| compound | system | functional | remark | average O-Al bond length to the surface [angstrom] | mean Bader charge of the largest adsorbed fragment of a molecule [e] | change in surface dipole moment per simulation cell from the uninhibited surface (positive when its positive end faces outward) [e Å] |
|---|---|---|---|---|---|---|
| a-Al2O3 with an OH site density of 7.2 sites/nm² | inhibitor layer of butanoic acid (bound by nPrCOOH + OH* → C4H7O2* + H2O), 1.11 nm² supercell, coverage of 0.9 molecules/nm² | r2SCAN+rVV10 | one patch of a glass that a learned potential made; the slab has a lower form | 1.99 | -0.89 | 0.44 |